formula; case; functional; remark; result
CH2OH* → CHOH* + H* on Cu(111); -; rev-vdW-DF2; -; "carbon-hydrogen distance in the activated complex (bond being broken) 1.69 Å; modulus of the imaginary harmonic frequency of the transition structure on a rigid slab 828 cm-1; Q_ads^TS (Bader, net) -0.29 e; ΔZPE‡ (forward) -0.15 eV"
formation of Mo(NH)* and HCl* from Mo(NH)Cl* and H* on the (001) facet of β-Mo2N terminated by both molybdenum and nitrogen; -; RPBE//rev-vdW-DF2; "this method puts whole depositions too far uphill; the program warned about an electronic state"; surface reaction energy ΔE, each adsorbate in its own cell 2.76 eV
non-crystalline In–Ga–Zn oxide with [In]:[Ga]:[Zn] = 3:1:1; In atom (bonded to 5 O at 2.02 to 2.30 Å), defect-free, quenched sample 3; HSE06 on r²SCAN geometries; "such values missed their lab check, which had only other elements; a learned potential made the glass; the sign means little, as η is near 1"; C_Q (e²qQ/h) of ¹¹⁵In -368 MHz
reaction [Sb(OH)4]⁻ + HF ⇌ [SbF(OH)3]⁻ + H2O in aqueous solution; -; r²SCAN-D4/SMD//B3LYP-D4 with no outer waters; not checked against measurements, and ωB97M-V/SMD's mean absolute error on binding constants is 8.1 log units; log10(Keq) at T = 25 °C 12.0
aqueous-phase reaction GeH(SiH3)2-GeH3 + H2O (Ge–Ge cleavage, SiGe cluster model); 3 further explicit waters, in pure water, direct path with no adduct; ωB97M-V/SMD//B3LYP-D4; this method missed its lab check; "electronic energy of the entrance-channel complex relative to the separated-reactant asymptote -23.6 kJ/mol; electronic energy of the first transition state relative to the separated reactants (Ge-O forms and Ge-Ge breaks) 144.0 kJ/mol; intermediate's electronic energy (after bond scission and attachment of a new group to the center) referenced to the reactants at infinite separation 128.6 kJ/mol; TS2 electronic energy (H transfer, vs. free reactants) 134.2 kJ/mol; electronic energy change from the isolated reactants to the product complex 11.5 kJ/mol"
an isolated pair of neutral Mn and Rh atoms; lowest electronic state found, positive if the Rh end is positive; scalar-relativistic r²SCAN; -; electric dipole moment at an internuclear distance of 2 Å -0.55 D
glassy In2O3; O atom (bonded to 3 In at 2.03 to 2.16 Å), defect-free, quenched sample 4; r²SCAN with semicore states; "such values missed their lab check; a learned potential made the glass"; ¹⁷O NMR quadrupolar coupling parameter C_Q 4.81 MHz
hydroxylated m-HfO2(-111) (2.3 terminal OH nm⁻², 2.3 bridging OH nm⁻²); reaction O-H* + Ta(NMe2)5 → O-Ta(NMe2)4* + HNMe2 (first ligand exchange), 1.31 nm² cell; r²SCAN+rVV10; -; "Bader net atomic charge on the reacting Ta atom, transition state 2.75 e; Bader net atomic charge on the reacting N atom, transition state -1.20 e"
α-cristobalite SiO2(101) with a single-silanol density of 4.9 nm⁻²; "band of the antisymmetric Si-Cl stretch of Cl bonded to Si (mixed with the skeletal bend at Si bonded to three Cl and O; 2 modes per cell) at the reacting site after the step Hf-O-H* + SiCl4 → Hf-O-SiCl3* + HCl (earlier: HfCl4 binds at O-H and loses Cl as HCl, then H2O replaces the grafted group's Cl with OH, releasing HCl (three times)), 1.6 nm² cell"; DFT-PBEsol; "such values missed their lab check in r2SCAN+rVV10; the product may have lower forms"; mean harmonic wavenumber weighted by IR intensity 599 cm-1
unsupported (011) nanosheet comprising 8 cationic layers of orthorhombic Pca21-Hf0.5Zr0.5O2; polar axis c, Hf and Zr in alternate planes, at -3% biaxial strain, bare, faces named by its polarization as cut; r²SCAN+rVV10; "this method missed its lab check; the film left that phase as it relaxed, and what it became depends on the search"; "percent change in the distance between cation planes 1 and 2 with respect to the bulk (counting from the positively polarized surface) -32.8 %; percent change in the distance between cation planes 2 and 3 with respect to the bulk (counting from the positively polarized surface) 35.1 %; percent change in the distance between cation planes 3 and 4 with respect to the bulk (counting from the positively polarized surface) -25.0 %; percent change in the distance between cation planes 4 and 5 with respect to the bulk (counting from the positively polarized surface) 29.8 %; percent change in the distance between cation planes 5 and 6 with respect to the bulk (counting from the positively polarized surface) -25.1 %; percent change in the distance between cation planes 6 and 7 with respect to the bulk (counting from the positively polarized surface) 35.1 %"
a-Ga-Zn-O (cation ratio Ga:Zn = 1:1); "Ga atom (neighbours O at 1.81, 1.83, 1.86 and 1.88 Å; nearest metal Ga at 3.00 Å; 4.43 Å from the defect) at an O vacancy (charge +1; the missing O was bonded to 3 Ga; nearest metals Ga at 1.9 Å, Ga at 2.3 Å, Zn at 2.8 Å, Ga at 3.0 Å and Zn at 3.4 Å)"; DFT (r2SCAN); "not checked against measurements; a learned potential made the glass; this method's Ga and In couplings were 30 to 70% too small in two measured radicals; the isotropic part lacks core polarization; this form is never the stable one in HSE06"; "isotropic hyperfine coupling a_iso of gallium-69 105 MHz; principal hyperfine parameter Aii(⁶⁹Ga), smallest by absolute value 102 MHz; principal ⁶⁹Ga HFCC (middle in magnitude) 102 MHz; ⁶⁹Ga hyperfine coupling Azz (largest-magnitude principal value) 111 MHz"
Ge-doped polar orthorhombic ZrO2 (Pca2₁) with Ge on 6.25% of cation sites; (001) film at +1% biaxial strain, one quasi-random Zr30Ge2O64 cell, uniform polarization reversal with the polar and spacer layers swapping roles; DFT (r2SCAN); not checked against measurements; "E_reversed − E_initial (dopants fixed in place) 0.0 meV per formula unit; Ps along c (ΔP/2) 35.6 μC/cm2"
Si-terminated bare CoSi2(111) surface (outermost trilayer Si-Co-Si); "C atom (bonded to 3 F and C; 2.7 Å above the adsorbate-free surface's top heavy atom) of intact adsorbed hexafluoroacetylacetone (enol), coverage 0.91 per nm²"; r²SCAN ΔSCF on r²SCAN+rVV10 geometries; not checked against measurements; "core-level C 1s binding-energy shift (relative to C bonded to 3 F and C in gaseous Hhfac, 1.32, 1.34, 1.35 and 1.54 Å from its heavy neighbours, after adding the adsorbate-free surface's work function) -2.07 eV; initial-state part of the C 1s shift (relative to C bonded to 3 F and C in gaseous Hhfac, 1.32, 1.34, 1.35 and 1.54 Å from its heavy neighbours, after adding the adsorbate-free surface's work function) 0.12 eV; final-state (screening) part of the C 1s shift (relative to C bonded to 3 F and C in gaseous Hhfac, 1.32, 1.34, 1.35 and 1.54 Å from its heavy neighbours, after adding the adsorbate-free surface's work function) -2.19 eV"
Si-rich hydrogenated amorphous silicon nitride (a-SiN:H, 13 at.% H, Si52N56H16 supercell); reaction Si-N + HF → Si-F + H-N of one molecule with one Si-N bond, at one 1.85 Å bond picked for a low transition state, with the attacked Si bonded to 4 N, and the leaving N to 3 Si at angles of 110° and 131° to the bond; r²SCAN+rVV10; "this method missed its lab check on reaction energies; the glass is a bond-switching model; the molecule splits at another bond first"; "ΔrG at 25 °C and gas partial pressures of 1 bar each -1.12 eV; ΔrG at 400 °C and gas partial pressures of 1 bar each -0.52 eV; ΔrG at 900 °C and gas partial pressures of 1 bar each 0.25 eV"
gas-phase reaction Hf(N(CH3)2)4 + Si(NH2)4 → Hf(NHSi(NH2)3)(N(CH3)2)3 + HN(CH3)2; "second reactant: a molecular model of an amino group; surface modeled: silicon nitride"; PW6B95-D3(BJ)//ωB97X-D3(BJ); "not checked against measurements; the new group bends back onto the metal, which a surface may not allow"; H(products) − H(reactants) at 298 K -45.9 kJ/mol
clean W(110); "reaction HfCp(NMe2)3 → Hf(C5H5)(NMe2)2* + NMe2* (HfCp(NMe2)3 = (cyclopentadienyl)tris(dimethylamido)hafnium) at a full inhibitor layer of iodoethane (bound by EtI → C2H4* + I* + ½ H2; 2.7 per nm²), 1.48 nm² cell"; r²SCAN+rVV10; "not checked against measurements; the inhibitors move aside, over an unknown barrier"; "transition-state energy relative to the separated reactants 1.48 eV; energy barrier with respect to the adsorbed state 2.25 eV; ΔETS = ETS(with inhibitor) − ETS(without inhibitor), best site on each surface 4.45 eV; energy change of reaction from isolated reactants to adsorbed products -0.16 eV"